Calculated properties

Formula  Symmetry  System  Theory  Remark  Result
MnPd2  No. 62  under biaxial strain of +2% in the (001) plane  PBEsol  -  calculated band gap 0.0 eV
Ga2CS  No. 156  under biaxial strain of +2.4% in the (10-10) plane  LDA  -  average volume per atom 16 Å3/atom
Heusler MnNi2Sn  Fm-3m  -  revPBE  -  DOS within ~0.2 eV of EF 0.645 states/eV per atom; average vF 4.511 10⁵ m/s; DOS spin polarization near EF -27.28 %; largest single-site spin moment (m_max) 3.407 Bohr magnetons
ordered GaSe0.25S0.75  No. 156  +1.6% biaxial strain in (0001), no Poisson relaxation  PBE+D3(BJ)  -  average electron effective mass 0.17 m₀
IrCu2Al3  No. 65  under biaxial strain of +2.4% in the (001) plane  PET-OMAD-S (machine-learned potential)  -  strain energy Es 7.038 meV per atom; average of the two in-plane principal stresses (tension taken as positive) 3.652 GPa
Li6In5Al  No. 156  -  PBE  -  unit-cell edge length a 4.814 Å; lattice constant c 11.72 Å; ρ_calc 4.538 g/cm³; nearest-neighbor distance averaged over all atoms 2.882 Å; shortest In–neighbor distance in the first coordination shell 2.839 Å; d_max from In to its first coordination shell 3.483 Å
ordered PtS0.5Se1.5  No. 156  -  PBE  doubtful: it includes the strain energy of another functional's geometry  total energy with respect to the P-3m1 configuration with 25% unlike-atom pairs -1.404 meV per atom
WMoN2  P-3m1  -  MACE-MPA-0 (machine-learned potential)  without LO-TO splitting  ω_max(Γ) 633 cm^-1
LuGa2AlO6  No. 8  -  TPSS  doubtful: it includes the strain energy of another functional's geometry  formation enthalpy -2.6 eV atom⁻¹
Cu2SeBr2  No. 47  -  rev-vdW-DF2  doubtful  unit-cell edge length a 3.703 Å
CdPbO2  -  isolated sheet, both in-plane lattice constants changed by -2%  PBEsol  -  mh* (harmonic average over directions) 0.620 m₀; strain energy Es 7.100 meV per atom; mean in-plane 2D stress (positive = tensile) -1.266 N/m
ordered Ta0.5Nb0.5SSe  No. 156  -  r2SCAN  -  DOS within ~0.2 eV of EF 0.799 states/eV per atom